Calculated properties

crystal	space group	method	result	experiment
ZrRu2Si2	I4/mmm	r2SCAN	volumetric mass density 7.48 g/cm3; formation energy with respect to competing phases 26 meV/atom; cohesive energy of the solid 6.36 eV atom⁻¹; density of states at the Fermi level 0.32 per eV per atom	-
K₂Li₂TiSe₄	Ibam, orthorhombic	r2SCAN	volumetric mass density 3.20 g/cm3; formation energy with respect to competing phases -18 meV/atom; cohesive energy of the solid 3.65 eV atom⁻¹	-
ScCuSi	P6₃mc, hexagonal	r2SCAN	volumetric mass density 4.83 g/cm3; formation energy with respect to competing phases -55 meV/atom; cohesive energy of the solid 4.89 eV atom⁻¹; density of states at the Fermi level 0.12 per eV per atom	ScCuSi (TiNiSi type, Pnma): density = 4.81 g/cm³ (X-ray density, X-ray diffraction)
Li₄Ca₃(CO₃)₅	C2, monoclinic	r2SCAN	volumetric mass density 2.47 g/cm3; formation energy with respect to competing phases 20 meV/atom; cohesive energy of the solid 5.69 eV atom⁻¹	-
thallium vanadium sulfide (Tl₃VS₄)	I-43m, cubic	r2SCAN+rVV10	volumetric mass density 6.23 g/cm3; formation energy with respect to competing phases -82 meV/atom; cohesive energy of the solid 3.76 eV atom⁻¹	density = 6.24 g/cm³ (cubic)
silver bismuthate (AgBiO₃)	R-3c, rhombohedral	r2SCAN	volumetric mass density 8.89 g/cm3; formation energy with respect to competing phases 69 meV/atom; cohesive energy of the solid 3.39 eV atom⁻¹; density of states at the Fermi level 0.15 per eV per atom	AgBiO3 (ilmenite-type, R-3): density = 8.18 g/cm³ (296 K, from unit cell, neutron powder diffraction)
LiCaCl₃	R3c, rhombohedral	r2SCAN	volumetric mass density 2.18 g/cm3; formation energy with respect to competing phases 15 meV/atom; cohesive energy of the solid 3.97 eV atom⁻¹	-
K₃Sb₂I₇Br₂	C2, monoclinic	r2SCAN	volumetric mass density 3.85 g/cm3; formation energy with respect to competing phases 73 meV/atom; cohesive energy of the solid 2.33 eV atom⁻¹	-
AcBO₃	P6₃mc, hexagonal	r2SCAN	volumetric mass density 7.11 g/cm3; formation energy with respect to competing phases 65 meV/atom; cohesive energy of the solid 6.95 eV atom⁻¹	-
half-Heusler MgPtSb	F-43m, cubic	r2SCAN	volumetric mass density 9.09 g/cm3; cohesive energy of the solid 4.10 eV atom⁻¹; density of states at the Fermi level 0.403 per eV per atom	-
LiNb₂S₄	R-3m, rhombohedral	r2SCAN+rVV10	volumetric mass density 4.36 g/cm3; cohesive energy of the solid 5.32 eV atom⁻¹; density of states at the Fermi level 0.394 per eV per atom	-
wolframite-type magnesium tungsten oxide	-	rev-vdW-DF2	volumetric mass density 6.80 g/cm3; formation energy with respect to competing phases -100 meV/atom	density = 6.89 g/cm³
AgSbS2	P21/m	r2SCAN+rVV10	volumetric mass density 5.55 g/cm3; cohesive energy of the solid 3.24 eV atom⁻¹	AgSbS2 (miargyrite, C2/c): density = 5.25 g/cm³ (specific gravity of mineral)
HfZr₂N₃	R-3m, rhombohedral	r2SCAN	volumetric mass density 9.37 g/cm3; density of states at the Fermi level 0.37 per eV per atom	-
beta-NaFeO2-type zinc germanium nitride	-	r2SCAN	volumetric mass density 6.07 g/cm3; formation energy with respect to competing phases -229 meV/atom; cohesive energy of the solid 4.07 eV atom⁻¹	-
claudetite II (As2O3)	P21/c	r2SCAN	volumetric mass density 4.03 g/cm3; formation energy with respect to competing phases -74 meV/atom; cohesive energy of the solid 4.12 eV atom⁻¹	density = 4020 kg/m³ (monoclinic (claudetite II)), cohesive energy = 4.1007 eV per atom (claudetite, 0 K)
NaI₂O₄F₃	C2/m, monoclinic	r2SCAN	volumetric mass density 4.40 g/cm3; formation energy with respect to competing phases 58 meV/atom; cohesive energy of the solid 2.88 eV atom⁻¹	-
ScAl₂C₂	P-3m1, trigonal	r2SCAN	volumetric mass density 3.51 g/cm3; formation energy with respect to competing phases 90 meV/atom; cohesive energy of the solid 5.73 eV atom⁻¹; density of states at the Fermi level 0.21 per eV per atom	-
Hf₃Ta₂Ga₃H	P6₃/mcm, hexagonal	r2SCAN	volumetric mass density 12.58 g/cm3; formation energy with respect to competing phases 15 meV/atom; cohesive energy of the solid 5.60 eV atom⁻¹; density of states at the Fermi level 0.29 per eV per atom	-
sodium hexafluoroarsenate (NaAsF₆)	R-3, rhombohedral	r2SCAN+rVV10	volumetric mass density 3.45 g/cm3; formation energy with respect to competing phases -187 meV/atom; cohesive energy of the solid 3.81 eV atom⁻¹	-
TiMoH3	P4/nmm	r2SCAN	volumetric mass density 6.11 g/cm3; cohesive energy of the solid 3.78 eV atom⁻¹; density of states at the Fermi level 0.366 per eV per atom	-
α-sodium ferrite	R-3m, rhombohedral	r2SCAN+U	volumetric mass density 4.33 g/cm3; formation energy with respect to competing phases -53 meV/atom	NaFeO2 (phase not stated): density = 4.05 g/cm³
KFeSeS	C2, monoclinic	r2SCAN	volumetric mass density 3.21 g/cm3; formation energy with respect to competing phases 3 meV/atom; cohesive energy of the solid 3.73 eV atom⁻¹	-
germanium monotelluride (GeTe)	Pnma, orthorhombic	r2SCAN+rVV10	volumetric mass density 5.86 g/cm3; formation energy with respect to competing phases 57 meV/atom; cohesive energy of the solid 3.29 eV atom⁻¹	GeTe (R3m): density = 6.2 g/cm³ (approximate), cohesive energy = 589 kJ/mol (heats of formation)
Cs₂SnICl₃	Aem2, orthorhombic	r2SCAN+rVV10	volumetric mass density 3.72 g/cm3; formation energy with respect to competing phases 15 meV/atom; cohesive energy of the solid 3.22 eV atom⁻¹	-
Rb2TlPb3F9	P3c1	r2SCAN	volumetric mass density 6.41 g/cm3; formation energy with respect to competing phases 17 meV/atom; cohesive energy of the solid 3.88 eV atom⁻¹	-
alpha-sodium monouranate	-	r2SCAN	volumetric mass density 5.98 g/cm3; formation energy with respect to competing phases -28 meV/atom; cohesive energy of the solid 5.53 eV atom⁻¹	Na2UO4 (orthorhombic, Fmmm): density = 5.51 g/cm³
Ta₆AuGa	Pm-3, cubic	PBEsol	volumetric mass density 16.38 g/cm3; density of states at the Fermi level 1.66 per eV per atom	-
bismoclite (bismuth chloride oxide)	-	r2SCAN+D3	volumetric mass density 7.75 g/cm3	density = 7.76 g/cm³ (bismoclite, calculated from unit cell, X-ray density)
NiHgIn₄	Cmmm, orthorhombic	PBEsol	volumetric mass density 8.84 g/cm3; density of states at the Fermi level 0.24 per eV per atom	-
PbScO₂F	P4/mmm, tetragonal	r2SCAN	volumetric mass density 7.28 g/cm3; formation energy with respect to competing phases 167 meV/atom; cohesive energy of the solid 5.47 eV atom⁻¹	-
K₂Cu₅Te₅	Cmcm, orthorhombic	r2SCAN	volumetric mass density 5.53 g/cm3; formation energy with respect to competing phases -4 meV/atom; cohesive energy of the solid 3.15 eV atom⁻¹; density of states at the Fermi level 0.19 per eV per atom	-